Calculated properties

The reaction AlH* + F* + SiH4(g) → AlH2* + SiH3F(g) at a top Al atom (originally bonded to 5 F) on α-AlF3(11-20) (1.39 nm² cell) was studied in r²SCAN+rVV10 (remark: not checked against measurements), where its reaction energy of the ligand's uptake equals 1.23 eV. Experimentally, Si (Fd-3m) has a defect level above the valence band of 0.55 eV (for Zn, 300 K, acceptor) and a defect level below the conduction band of 0.55 eV (for Zn, acceptor, upper of two levels). Zn on Si's site in diamond cubic Si (Fd-3m) (net spin 2 μB at charge 0 and 1 μB at charge -1) was studied in DD-r²SCAN (remark: the spin is unsure), where its transition level above valence band (0/-1) equals 0.29 eV and its transition level below conduction band (0/-1) equals 0.85 eV. Within r²SCAN+rVV10, the reaction C4H10O3P* → C4H10O2P* + O* at a full inhibitor layer of butylphosphonic acid (bound by BuPO3H2 → PC4H10O3* + ½ H2; 5.9 per nm²) on clean (110) surface of molybdenum (cell footprint 1.54 nm²) (remark: this method missed its lab check on layers' densities and losses; other bonds change too; the products may lie far above their lowest places) is found to have a reaction energy (to the adsorbed products) of 0.15 eV. Within DFT-r2SCAN, N occupying the oxygen site in underdense a-InGaZnO$_4$ (ρ = 4.75 g cm⁻³) (first shell of the O site before the defect is introduced: Ga at 1.82 Å, In at 2.06 and 2.11 Å) (remark: a learned potential made the glass; not checked against measurements, and a related check on crystals missed; one site in one model) is found to have a reaction energy of filling the O vacancy (negative if favourable) (from ½N2, charge 0 when empty and -1 when filled, Fermi level at the conduction band minimum) of 1.09 eV and a reaction energy of filling the O vacancy (negative if favourable) (from ½N2, charge +2 when empty and -1 when filled, Fermi level at the conduction band minimum) of 0.89 eV. Within ωB97M-V//ωB97X-D3(BJ), the gas-phase reaction e + As(SiH$_3$) → SiH$_3$⁺ + As + 2e (remark: not checked against measurements) is found to have a thermochemical threshold energy at 0 K of 10.46 eV. An O atom (bonded to 2 In and 1 Zn at 1.85 to 2.16 Å) in amorphous In-Ga-Zn-O (In:Ga:Zn = 2:1:1) (pristine structure from quench run 7) was studied in HSE06 on r²SCAN geometries (remark: such values missed their lab check; a learned potential made the glass), where its quadrupole coupling C_Q of ¹⁷O equals 4.53 MHz. A surface Ga atom (bonded to 3 N and Cl; 2.1 Å below the surface's top heavy atom; one of 12 alike) of (0001)-oriented GaN with three-quarters of a monolayer of chlorine atoms, referenced to the topmost gallium layer was studied in PBEsol ΔSCF on r²SCAN+rVV10 geometries (remark: its lab check passed, but had no case like this; the slab has an unscreened polarization field; its calibration, in a metal, may not carry over), where its core-level Ga 2p3/2 binding energy (from the vacuum level, calibrated to one measured line) equals 1123.61 eV. Within DFT-PBEsol, interstitial Br diffusion in monoclinic gallia (path: the lowest for long-range travel along one line, charge +1) (remark: not a true saddle in this method; not checked against measurements) is found to have a lowest principal value of the saddle's elastic dipole less the ground state's orientation average (positive if it expands the crystal) of -9.6 eV, a middle principal value of the saddle's elastic dipole less the ground state's orientation average (positive if it expands the crystal) of -5.1 eV and a highest principal value of the saddle's elastic dipole less the ground state's orientation average (positive if it expands the crystal) of 2.7 eV.